According to DFT (LDA), the (100) surface of O'3-NaNiO2 in C2/m (7.5 Å film) has a net spin moment of 0.26 μB/atom. According to DFT-PBEsol, the (11-20) surface of LiGeBiTe3 in P3m1 (6.4 Å film) has a computed smallest direct gap of 0.652 eV. At the DFT-PBEsol level, neutral Vac_Hf (site 2 of 3) in a sheet of Hf3TiS5Se3 (36-atom cell) shows a thickness excluding van der Waals radii of 3.478 Å, a mean outward relaxation of the nearest neighbours around the defect of 0.183 Å and a maximum change in position of a host atom of 0.927 Å. At the DFT-HSE06 level, the (100) surface of caesium lead bromide in Cmcm (8.9 Å film) shows a computed smallest direct gap of 3.576 eV. According to DFT-HSE06, CoNiP in P4/nmm has a computed E_gap of 0.00 eV. According to DFT-r2SCAN, Te substituting for P (site 2 of 3) in La2Pd3AuP4 in C222 (1 in 12) has a substitution energy E_sub of 1.31 eV. According to optB88-vdW, Bi substituting for Al (next to 6 Al and 8 Ru) in Ru2Al3 in I4/mmm (1 in 15) (remark: doubtful: it includes the strain energy of another functional's geometry) has a substitution energy E_sub of 3.45 eV. At the DFT-HSE06 level, Sc3Al5Ir4Co2Ni2 in Pm (remark: doubtful: it includes the strain energy of another functional's geometry) shows a ΔEf of -0.95 eV atom⁻¹. At the HISS level, the (110) surface of MgY5Sc4 in P4/mmm (9.7 Å film) shows a workfunction of 2.77 eV. According to DFT-PBEsol, the (010) surface of Cu2SnTe3 in Imm2 (12.9 Å film) has an average DOS within approximately ±0.2 eV of the Fermi level of 0.090 states/eV per atom. According to HSE12s, Hf6GaBi2 in P-62m has an average DOS within approximately ±0.2 eV of the Fermi level of 0.262 states/eV per atom. According to r²SCAN+D3(BJ), a two-dimensional crystal of NiNb2S4Se2 in C2/m (2 layers) has an average DOS within approximately ±0.2 eV of the Fermi level of 0.178 states/eV per atom. At the PET-OMAD-S (machine-learned potential) level, Sc8As2Se5S in Immm shows a transverse sound velocity vt of the polycrystalline aggregate of 3.089 km/s and a θD from the mean sound velocity of 381.5 K. According to v2-sregTM, CePt3B in Pm-3m (remark: doubtful: the average over energy may be far from the value at the Fermi level itself, and can even change the other way) has an average DOS within approximately ±0.4 eV of the Fermi level of 1.263 states/eV per atom. At the r²SCAN+rVV10 level, Ti_Zr in ZrTaCo4 in F-43m (1 in 4) shows an average DOS within approximately ±0.4 eV of the Fermi level of 1.060 states/eV per atom, a spin polarization ratio near the Fermi energy of -0.13 %, a net spin magnetic moment per cell of 19.98 Bohr magnetons and a highest spin magnetic moment among all atomic sites of 1.535 Bohr magnetons. At the DFT-PBEsol level, the (010) surface of Zr3Pt3ZnAl2 in Amm2 (18.3 Å film) shows a computed E_gap of 0.00 eV.